DFT results

With r²SCAN, we obtain for C on Si's site next to interstitial F in α-quartz SiO2 in P3221 (net spin 0 μB at charge +1 and 1 μB at charge 0) (remark: the same atoms are lower as another defect; it has rearranged away from the named sites; the carrier changes its orbital on the way; one vibration describes it poorly; such barriers missed their lab check, and real ones can be far lower) a classical thermal barrier for hole capture from the 1D configuration-coordinate model, starting charge state 0 of 0.64 eV.
Calculations on an interstitial H atom next to Si at the Hf position in m-hafnium oxide (μ<sub>tot</sub>(q = +1) = 0 μB, μ<sub>tot</sub>(q = 0) = 1 μB) with HSE (remark: one charge is never the lowest (negative U); one vibration describes it poorly; the host also self-traps holes; such barriers missed their lab check, and real ones can be far lower) yield a classical thermal barrier for hole capture from the 1D configuration-coordinate model, starting charge state 0 of 1.01 eV.
Calculations on a Zn-on-Ga antisite defect next to N at the O position in InGaZnO<sub>4</sub> (IGZO) in P2/m (cation-ordered structure, O site coordinated by 2 Ga + 2 Zn, average distance 1.99 Å, total magnetic moment 2 μB for q = 0 and 1 μB for q = -1, metastable configuration for q = -1) with HISS (remark: one charge is never the lowest (negative U); the pair isn't bound at some charges; such barriers missed their lab check, and real ones can be far lower) yield a ΔE<sub>b</sub> for electron capture, q = 0 (classical, from potential energy curves along the configuration coordinate) of 0.28 eV, an activation barrier for capture of an electron at charge 0, Marcus model of 0.39 eV, a classical thermal barrier for hole capture from the 1D configuration-coordinate model, starting charge state -1 of 0.25 eV and a nonradiative hole capture barrier in the Marcus approximation, charge state -1 before capture of 0.13 eV.
Calculations on W on Si's site in 3C-SiC in F-43m (net spin 1 μB at charge +1 and 2 μB at charge 0) with HISS (remark: such barriers missed their lab check, and real ones can be far lower) yield a ΔE<sub>b</sub> for electron capture, q = +1 (classical, from potential energy curves along the configuration coordinate) of 0.15 eV, an activation barrier for capture of an electron at charge +1, Marcus model of 0.13 eV, a classical thermal barrier for hole capture from the 1D configuration-coordinate model, starting charge state 0 of 1.90 eV and a nonradiative hole capture barrier in the Marcus approximation, charge state 0 before capture of 1.87 eV.
Calculations on N at the O position in anatase titanium dioxide (spin magnetic moments of 1 and 0 μB in charge states +6 and +5, respectively, metastable in charge state +5) with HISS (remark: it has rearranged away from the named sites; one charge is never the lowest (negative U); an unsure charge correction; the host also self-traps holes; such barriers missed their lab check, and real ones can be far lower) yield a classical thermal barrier for hole capture from the 1D configuration-coordinate model, starting charge state +5 of 0.03 eV and a nonradiative hole capture barrier in the Marcus approximation, charge state +5 before capture of 0.02 eV.
With HSE, we obtain for As at the Te position in sphalerite-type cadmium telluride (μ<sub>tot</sub>(q = 0) = 1 μB, μ<sub>tot</sub>(q = -1) = 0 μB) (remark: one charge is never the lowest (negative U); such barriers missed their lab check, and real ones can be far lower) a ΔE<sub>b</sub> for electron capture, q = 0 (classical, from potential energy curves along the configuration coordinate) of 0.65 eV.
Calculations on As at the O position in corundum (alumina) (μ<sub>tot</sub>(q = +5) = 0 μB, μ<sub>tot</sub>(q = +4) = 1 μB) with r²SCAN (remark: it has rearranged away from the named sites; an unsure charge correction; such barriers missed their lab check, and real ones can be far lower) yield a classical thermal barrier for hole capture from the 1D configuration-coordinate model, starting charge state +4 of 0.01 eV and a nonradiative hole capture barrier in the Marcus approximation, charge state +4 before capture of 0.01 eV.
With HSE, we obtain for Y on Ge's site in rutile GeO2 in P42/mnm (net spin 2 μB at charge +1 and 1 μB at charge 0) (remark: the carrier changes its orbital on the way; from an extrapolated curve; such barriers missed their lab check, and real ones can be far lower) a ΔE<sub>b</sub> for electron capture, q = +1 (classical, from potential energy curves along the configuration coordinate) of 1.04 eV, an activation barrier for capture of an electron at charge +1, Marcus model of 1.36 eV, a classical thermal barrier for hole capture from the 1D configuration-coordinate model, starting charge state 0 of 0.23 eV and a nonradiative hole capture barrier in the Marcus approximation, charge state 0 before capture of 0.23 eV.
With HSE, we obtain for P on O's site in rutile SnO2 in P42/mnm (net spin 0 μB at charge +7 and 1 μB at charge +6, in a metastable form at charge +6) (remark: it has rearranged away from the named sites; one charge is never the lowest (negative U); an unsure charge correction; such barriers missed their lab check, and real ones can be far lower) a classical thermal barrier for hole capture from the 1D configuration-coordinate model, starting charge state +6 of 0.05 eV.
With HSE, we obtain for a vacancy on the O sublattice next to La at the Zr position in HfZrO<sub>4</sub> (HZO) in Pc (O site, CN = 1 Hf + 2 Zr, ⟨d⟩ = 2.11 Å, M = 0 μB (q = +1) and 1 μB (q = 0)) (remark: the host also self-traps holes; such barriers missed their lab check, and real ones can be far lower) a classical thermal barrier for hole capture from the 1D configuration-coordinate model, starting charge state 0 of 2.32 eV and a nonradiative hole capture barrier in the Marcus approximation, charge state 0 before capture of 1.80 eV.
With DD-r²SCAN, we obtain for a vacancy on the In sublattice next to Ga at the In position in bixbyite indium oxide in Ia-3 (6-fold O-coordinated In site (mean distance 2.18 Å) and 6-fold O-coordinated In site (mean distance 2.19 Å), total magnetic moment 1 μB for q = -2 and 0 μB for q = -3, metastable configuration for q = -2) (remark: one charge is never the lowest (negative U); such barriers missed their lab check, and real ones can be far lower) a ΔE<sub>b</sub> for electron capture, q = -2 (classical, from potential energy curves along the configuration coordinate) of 0.00 eV and an activation barrier for capture of an electron at charge -2, Marcus model of 0.00 eV.
Calculations on N at the O position in A-type lanthanum oxide (spin magnetic moments of 0 and 1 μB in charge states +7 and +6, respectively, metastable in charge state +6) with r²SCAN (remark: it has rearranged away from the named sites; one charge is never the lowest (negative U); an unsure charge correction; the carrier changes its orbital on the way; the host also self-traps holes; such barriers missed their lab check, and real ones can be far lower) yield a classical thermal barrier for hole capture from the 1D configuration-coordinate model, starting charge state +6 of 1.13 eV and a nonradiative hole capture barrier in the Marcus approximation, charge state +6 before capture of 0.90 eV.
Calculations on Ga at the Zr position in monoclinic zirconia in P2<sub>1</sub>/c (spin magnetic moments of 2 and 1 μB in charge states +1 and 0, respectively, metastable in charge state 0) with HSE (remark: the same atoms are lower as another defect; the carrier changes its orbital on the way; the host also self-traps holes; from an extrapolated curve; such barriers missed their lab check, and real ones can be far lower) yield a classical thermal barrier for hole capture from the 1D configuration-coordinate model, starting charge state 0 of 0.10 eV and a nonradiative hole capture barrier in the Marcus approximation, charge state 0 before capture of 0.09 eV.
With DD-r²SCAN, we obtain for Bi on Ga's site in beta-Ga2O3 in C2/m (on the Ga site with 6 O neighbours at a mean 2.00 Å, net spin 0 μB at charge +2 and 1 μB at charge +1) (remark: the host also self-traps holes; such barriers missed their lab check, and real ones can be far lower) a classical thermal barrier for hole capture from the 1D configuration-coordinate model, starting charge state +1 of 0.49 eV and a nonradiative hole capture barrier in the Marcus approximation, charge state +1 before capture of 0.37 eV.
With HISS, we obtain for S at the N position in wurtzite aluminum nitride (μ<sub>tot</sub>(q = +1) = 0 μB, μ<sub>tot</sub>(q = 0) = 1 μB) (remark: from an extrapolated curve; such barriers missed their lab check, and real ones can be far lower) a ΔE<sub>b</sub> for electron capture, q = +1 (classical, from potential energy curves along the configuration coordinate) of 0.08 eV and an activation barrier for capture of an electron at charge +1, Marcus model of 0.08 eV.
With HISS, we obtain for Mn at the Ga position next to Ca at the Ga position in wurtzite gallium nitride (μ<sub>tot</sub>(q = -1) = 4 μB, μ<sub>tot</sub>(q = -2) = 5 μB) (remark: the pair isn't bound at some charges; such barriers missed their lab check, and real ones can be far lower) a ΔE<sub>b</sub> for electron capture, q = -1 (classical, from potential energy curves along the configuration coordinate) of 0.13 eV, an activation barrier for capture of an electron at charge -1, Marcus model of 0.16 eV, a classical thermal barrier for hole capture from the 1D configuration-coordinate model, starting charge state -2 of 1.88 eV and a nonradiative hole capture barrier in the Marcus approximation, charge state -2 before capture of 0.94 eV.